Calculated properties

crystal	space group	functional	remark	energy relative to the Pc structure [meV/atom]
M-type LuTaO₄	C2/c, no. 15	PBE	doubtful: it includes the strain energy of another functional's geometry	-21.73
HfZrO4	I41/a	LAK	doubtful: it includes the strain energy of another functional's geometry	38.94